{"compound": "MnCoPd2", "space_group": "Pmmm", "system": "under uniaxial strain of +1% in the [001] direction", "method": "WC", "density of electronic states g(E) within roughly 0.2 eV on either side of the Fermi level [states/eV per atom]": 0.865, "average electron speed at the Fermi level [10⁵ m/s]": 2.973, "spin polarization near the Fermi level [%]": -63.63, "maximum local spin moment [Bohr magnetons]": 3.762}
{"compound": "W3Nb4", "space_group": "R-3m", "method": "DFT (r2SCAN)", "density of electronic states g(E) within roughly 0.2 eV on either side of the Fermi level [states/eV per atom]": 0.892}
{"compound": "MoB", "space_group": "I41/amd", "method": "MS2", "density of electronic states g(E) within roughly 0.2 eV on either side of the Fermi level [states/eV per atom]": 0.327}
{"compound": "ZrVMoSi6", "space_group": "P2", "system": "+0.8% (001) biaxial strain", "method": "DFT-PBEsol", "density of electronic states g(E) within roughly 0.2 eV on either side of the Fermi level [states/eV per atom]": 0.375, "energy relative to the unstrained structure [meV/atom]": 2.346, "mean in-plane stress σ∥ (positive = tensile) [GPa]": 3.284}
{"compound": "Ca2CoAg", "space_group": "P4/mmm", "system": "-1% biaxial strain in the (001) plane", "method": "revPBE", "density of electronic states g(E) within roughly 0.2 eV on either side of the Fermi level [states/eV per atom]": 1.129, "average electron speed at the Fermi level [10⁵ m/s]": 2.393, "spin polarization near the Fermi level [%]": -68.41, "maximum local spin moment [Bohr magnetons]": 1.242, "energy relative to the unstrained structure [meV/atom]": 0.605, "mean in-plane stress σ∥ (positive = tensile) [GPa]": -0.574}
{"compound": "TiTaC2", "space_group": "R-3m", "system": "+3% (0001) biaxial strain", "method": "DFT (LDA)", "density of electronic states g(E) within roughly 0.2 eV on either side of the Fermi level [states/eV per atom]": 0.309, "average electron speed at the Fermi level [10⁵ m/s]": 6.282}
{"compound": "Sr2ZrRuO6", "space_group": "P4/mmm", "method": "r²SCAN+rVV10", "remark": "doubtful", "density of electronic states g(E) within roughly 0.2 eV on either side of the Fermi level [states/eV per atom]": 0.222, "maximum local spin moment [Bohr magnetons]": 1.601}
{"compound": "TiWO4", "space_group": "I-4m2", "system": "-0.75% (001) biaxial strain", "method": "DFT (r2SCAN)", "density of electronic states g(E) within roughly 0.2 eV on either side of the Fermi level [states/eV per atom]": 0.284, "energy relative to the unstrained structure [meV/atom]": 2.886, "mean in-plane stress σ∥ (positive = tensile) [GPa]": -5.847}
{"compound": "TaSnTe4", "system": "nanosheet", "method": "DFT (r2SCAN)", "density of electronic states g(E) within roughly 0.2 eV on either side of the Fermi level [states/eV per atom]": 0.286}
{"compound": "B2 NiMn", "space_group": "Pm-3m", "method": "DFT-PBE", "density of electronic states g(E) within roughly 0.2 eV on either side of the Fermi level [states/eV per atom]": 0.744, "average electron speed at the Fermi level [10⁵ m/s]": 3.629, "spin polarization near the Fermi level [%]": -58.10, "maximum local spin moment [Bohr magnetons]": 3.472}
{"compound": "AuBiH4", "space_group": "Cmmm", "system": "pressure: 3 GPa", "method": "LDA (VWN)", "density of electronic states g(E) within roughly 0.2 eV on either side of the Fermi level [states/eV per atom]": 0.218}
{"compound": "MoTe2", "system": "nanosheet, +1.5% in-plane uniaxial strain perpendicular to the shortest lattice vector", "method": "PW91", "density of electronic states g(E) within roughly 0.2 eV on either side of the Fermi level [states/eV per atom]": 0.247}
{"compound": "LiMgPdAu", "space_group": "F-43m", "method": "DFT-PBEsol", "density of electronic states g(E) within roughly 0.2 eV on either side of the Fermi level [states/eV per atom]": 0.332, "average electron speed at the Fermi level [10⁵ m/s]": 8.591, "elastic tensor component C11 [GPa]": 94.21, "elastic tensor component C12 [GPa]": 96.82, "elastic tensor component C44 [GPa]": 56.15}
{"compound": "Ti3Co3GeSi2", "space_group": "P-62m", "system": "under uniaxial strain of +2% in the [1-100] direction", "method": "SCAN", "density of electronic states g(E) within roughly 0.2 eV on either side of the Fermi level [states/eV per atom]": 0.542, "spin polarization near the Fermi level [%]": 8.81, "maximum local spin moment [Bohr magnetons]": 0.553}
{"compound": "Sn2S2SeTe", "space_group": "P3m1", "system": "-2% biaxial strain in the (0001) plane", "method": "DFT (LDA)", "density of electronic states g(E) within roughly 0.2 eV on either side of the Fermi level [states/eV per atom]": 0.252, "energy relative to the unstrained structure [meV/atom]": 6.879, "mean in-plane stress σ∥ (positive = tensile) [GPa]": -2.320}
{"compound": "Ti3Nb2CN4", "space_group": "R3m", "system": "under uniaxial strain of -1% in the [0001] direction", "method": "DFT-PBEsol", "density of electronic states g(E) within roughly 0.2 eV on either side of the Fermi level [states/eV per atom]": 0.377, "energy relative to the unstrained structure [meV/atom]": 1.252, "uniaxial tensile stress (negative in compression) [GPa]": -3.627}